Computed values

When monolayer MoS2 on a polar monolayer of α-In2Se3-type Al2Se3 (2×2 on √3×√3 cells, rotated by 30°, the polar layer strained to fit) is calculated with r2SCAN+rVV10 (remark: not checked against measurements), the biaxial strain of the α-In2Se3-type Al2Se3 layer is -2.3 %, the magnitude of the electrostatic potential step across a lone α-In2Se3-type Al2Se3 layer on this lattice is 2.014 V and the biaxial strain Δa/a0 of the MoS2 sheet is 0.00 %.

We ran r2SCAN+rVV10 on the WS2/Al2Se3 heterobilayer with polar α-In2Se3-type Al2Se3 (2×2 on √3×√3 cells, rotated by 30°, the polar layer strained to fit) (remark: not checked against measurements) and found that its biaxial strain of the α-In2Se3-type Al2Se3 layer is -2.24 %, its magnitude of the electrostatic potential step across a lone α-In2Se3-type Al2Se3 layer on this lattice is 2.013 V and its biaxial strain Δa/a0 of the WS2 sheet is 0.00 %.